Compound, Space group, Functional, Remark, Result, experiment
alpha-KLuW2O8, -, HSE06 hybrid DFT, -, electronic permittivity 3.92; refractive index 1.98; birefringence 0.080; reflectance below the gap 0.108; electronic polarisability 18.2 Å³ per formula unit, "refractive index 2.03 (monoclinic I2/c, at 1000 nm, middle principal value)"
Ba4P2S, "Fd-3m, No. 227", HSE06 hybrid DFT, -, electronic permittivity 4.72; refractive index 2.17; birefringence 0.000; reflectance below the gap 0.137; electronic polarisability 38.7 Å³ per formula unit, -
LaAlV2O8, "P-3m1, No. 164", HSE06 hybrid DFT, -, electronic permittivity 3.53; refractive index 1.88; birefringence 0.120; reflectance below the gap 0.093; electronic polarisability 17.8 Å³ per formula unit, -
KLaP2S6, "P21/c, No. 14", r2SCAN meta-GGA, -, electronic permittivity 4.72; ionic permittivity 4.16; refractive index 2.17; birefringence 0.199; reflectance below the gap 0.137; electronic polarisability 32.8 Å³ per formula unit, -
WMoO6, "R3m, No. 160", HSE06 hybrid DFT, -, electronic permittivity 4.75; refractive index 2.18; birefringence 0.209; reflectance below the gap 0.138; electronic polarisability 14.9 Å³ per formula unit, -
Tl2PtCl6, "Fm-3m, No. 225", HSE06 hybrid DFT, -, electronic permittivity 4.11; refractive index 2.03; birefringence 0.000; reflectance below the gap 0.115; electronic polarisability 27.7 Å³ per formula unit, -
Na2NiFeF7 weberite, -, HSE06 hybrid DFT, -, electronic permittivity 2.18; refractive index 1.48; birefringence 0.028; reflectance below the gap 0.037; electronic polarisability 9.27 Å³ per formula unit, -
ZnInAlTe4, "I-4, No. 82", r2SCAN and r2SCAN+rVV10, -, electronic permittivity 8.03; ionic permittivity 2.66; refractive index 2.83; birefringence 0.002; reflectance below the gap 0.229; electronic polarisability 37.6 Å³ per formula unit, -
Mg2ScWO6, "P1, No. 1", HSE06 hybrid DFT, -, electronic permittivity 4.14; refractive index 2.04; birefringence 0.053; reflectance below the gap 0.116; electronic polarisability 13.4 Å³ per formula unit, -
AgMnPdO4, "Imma, No. 74", r2SCAN+U and HSE06, -, electronic permittivity 7.50; ionic permittivity 5.31; refractive index 2.74; birefringence 0.410; reflectance below the gap 0.216; electronic polarisability 13.9 Å³ per formula unit, -
YbHCl, "P4/nmm, No. 129", HSE06 hybrid DFT, -, electronic permittivity 4.16; refractive index 2.04; birefringence 0.034; reflectance below the gap 0.117; electronic polarisability 5.93 Å³ per formula unit, -
TlSbP2S6, "P21, No. 4", HSE06 hybrid DFT, -, electronic permittivity 6.30; refractive index 2.51; birefringence 0.198; reflectance below the gap 0.185; electronic polarisability 37.0 Å³ per formula unit, -
Dy2OS2, "P21/c, No. 14", HSE06 hybrid DFT, -, electronic permittivity 5.54; refractive index 2.35; birefringence 0.082; reflectance below the gap 0.163; electronic polarisability 13.8 Å³ per formula unit, -
InCrSbO6, P42nm, HSE06 hybrid DFT, -, electronic permittivity 5.25; refractive index 2.29; birefringence 0.027; reflectance below the gap 0.154; electronic polarisability 14.2 Å³ per formula unit, -
scottyite (BaCu2Si2O7), -, HSE06 hybrid DFT, -, electronic permittivity 3.15; refractive index 1.78; birefringence 0.074; reflectance below the gap 0.078; electronic polarisability 15.6 Å³ per formula unit, -
Ce(HPO3)2, "P-3m1, No. 164", r2SCAN and r2SCAN+rVV10, has imaginary modes, electronic permittivity 3.58; refractive index 1.89; birefringence 0.249; reflectance below the gap 0.095; electronic polarisability 16.4 Å³ per formula unit; highest polar longitudinal frequency 2495 cm-1, -